As$_{4}$BiCd$_{4}$Tl (P2/m), (101) surface by r²SCAN -> γ$_{surf}$ 0.4 J/m^2
BMnRe$_{2}$ (Cmcm), double counting: fixed, kelvin: 600 by PBEsol+DMFT at 600 K with a fixed double counting -> DMFT magnetic-ion character of the band-edge states (lesser of the two edge values, 0 if there is no gap or a broad band defines it) 0.00 %
In$_{2}$O$_{3}$Si (Pmma) by r²SCAN -> density 4.82 g/cm^3, formation energy ΔE$_{cp}$ relative to the most competing phases 164 meV atom⁻¹, cohesion energy 4.87 eV per atom, DOS(E$_{F}$) 0.07 per eV per atom
vanadium(V) oxide arsenate (P1), (100) surface by r²SCAN (remark: may be polar) -> γ$_{surf}$ 0.4 J/m^2